First-principles data

lutetium copper oxide (LuCuO₂) (space group R3̄m), (112̄0) slab, 3.4-Å-thick slab by HSE -> nearest-neighbor distance averaged over all atoms 1.878 Å, slab thickness between the outermost nuclei 1.948 Å, separation of the closest pair of atoms 1.812 Å